First-principles data

Within r²SCAN molecular dynamics, one impact of a neutral 8 eV He atom on pristine W(100) (incident along the normal, on a line that passes 0.77 Å from W at the top and 1.23 Å from W 1.5 Å below the top, slab at 0 K) (remark: one trajectory, not a mean) is found to have a greatest depth of the He (below the host's highest atom, negative above it) of -0.92 Å, a closest approach of the projectile to any W atom of 1.29 Å and a greatest recoil energy of any of the slab's W atoms of 0.33 eV.